First-principles data

Q: What does DFT (r2SCAN) give for a neutral N monovacancy (next to 6 W) in orthorhombic VW2N3 (vanadium tungsten nitride) in No. 38 (30-atom supercell)?
A: The mean outward relaxation of the nearest neighbours around the defect is -0.037 Å and the largest displacement of a host atom is 0.041 Å.

Q: What does DFT-PBE give for a neutral Ga antisite on the Sb site (next to 6 Li and 5 Zn) in monoclinic Li2Zn2GaSb (lithium zinc gallium antimonide) in No. 6 (36-atom supercell)?
A: The mean outward relaxation of the nearest neighbours around the defect is -0.148 Å and the largest displacement of a host atom is 0.579 Å.

Q: What does DFT-PBE give for a neutral N monovacancy in δ-WN in No. 187 (36-atom supercell)?
A: The mean outward relaxation of the nearest neighbours around the defect is -0.031 Å and the largest displacement of a host atom is 0.068 Å.

Task: estimate the DFT-PBE result for a neutral W monovacancy (next to 4 C and 1 N) in tetragonal W2Cr2CN in No. 99 (24-atom supercell).
Answer: mean outward relaxation of the nearest neighbours around the defect 0.015 Å and largest displacement of a host atom 0.134 Å

Q: What does DFT-PBE give for a neutral Ga monovacancy in spinel ZnGa2O4 (28-atom supercell)?
A: The mean outward relaxation of the nearest neighbours around the defect is 0.182 Å and the largest displacement of a host atom is 0.200 Å.

Q: What does PBE+D3(BJ) give for a neutral Nb monovacancy (site 2 of 2) in orthorhombic Nb3SnS8 (niobium tin sulfide) in No. 44 (24-atom supercell)?
A: The mean outward relaxation of the nearest neighbours around the defect is -0.168 Å and the largest displacement of a host atom is 1.208 Å.

Task: estimate the DFT-PBE result for a neutral Ga antisite on the As site in orthorhombic Ga2Al3P3As2 in No. 44 (30-atom supercell).
Answer: mean outward relaxation of the nearest neighbours around the defect 0.036 Å and largest displacement of a host atom 0.130 Å

Task: estimate the DFT-PBEsol result for a neutral Mo antisite on the Ta site in tetragonal ordered Nb0.5Ta0.5Mo in No. 139 (biaxially strained by -3% in the (001) plane, cell of 32 atoms).
Answer: mean outward relaxation of the nearest neighbours around the defect -0.023 Å and largest displacement of a host atom 0.023 Å

Task: estimate the DFT-PBEsol result for a neutral Al monovacancy in chalcopyrite Ga0.5Al0.5P (32-atom supercell).
Answer: mean outward relaxation of the nearest neighbours around the defect -0.124 Å and largest displacement of a host atom 0.141 Å

Task: estimate the DFT-PBEsol result for a neutral Na monovacancy in orthorhombic Na2SiO3 in No. 36 (36-atom supercell).
Answer: mean outward relaxation of the nearest neighbours around the defect 0.148 Å and largest displacement of a host atom 0.233 Å

Q: What does DFT (r2SCAN) give for a neutral Zr antisite on the vanadium site in C15 ZrV2 (24-atom supercell)?
A: The mean outward relaxation of the nearest neighbours around the defect is 0.172 Å and the largest displacement of a host atom is 0.179 Å.

Q: What does DFT (r2SCAN) give for a neutral F monovacancy in rhombohedral LaOF (24-atom supercell)?
A: The mean outward relaxation of the nearest neighbours around the defect is -0.009 Å and the largest displacement of a host atom is 0.024 Å.